Simulation summary

According to N12, orthorhombic Ba2ZnAl in Imm2, orthorhombic has an E_form of -0.06 eV per atom.

At the TASK level, triclinic ZnCdMnNbO6 in P1, triclinic (ferromagnetic configuration) shows a net magnetic moment μ of 0.40 μB/atom.

At the r2SCAN level, PbCdSn2Se4 in P2/m shows a bulk modulus K of 56 GPa.

At the SevenNet-0 (machine-learned potential) level, hexagonal TiVInC in P6_3mc, hexagonal shows a shear modulus (VRH average) of 52.50 GPa, a modulus of elasticity (Hill average) of 139.7 GPa, an elastic tensor component C11 of 204.5 GPa, an elastic tensor component C12 of 105.2 GPa, an elastic tensor component C13 of 100.4 GPa and an elastic tensor component C33 of 217.4 GPa.